Computed values

Compound  Case  Functional  Remark  Result
elementary step HCOOH(ad) → CHOH(ad) + O(ad) on acac-modified Ir(111) (ligand density 1.9 nm⁻²)  1.61 nm² cell, acac: acetylacetonate  r²SCAN+rVV10//rev-vdW-DF2  the same calculation in rev-vdW-DF2 missed its lab check on clean surfaces' barriers  barrier height from the adsorbed reactant to the transition state 0.97 eV; reverse Ea relative to isolated adsorbed products 0.92 eV
the reaction SiH2OH* → SiHOH* + H* on Ru(10-11)  -  RPBE//rev-vdW-DF2  -  barrier height from the adsorbed reactant to the transition state 0.01 eV
loss of one H atom from adsorbed CH3OH to the Mo(321) surface, leaving CH2OH* and H*, at a CO precoverage of 9.0 per nm²  1.11 nm² cell  RPBE//rev-vdW-DF2  the layer has a lower arrangement that the search missed; the search may have missed a lower arrangement of the layer  barrier height from the adsorbed reactant to the transition state 1.82 eV; transition-state energy relative to that on the clean surface, both referenced to the gas phase 1.17 eV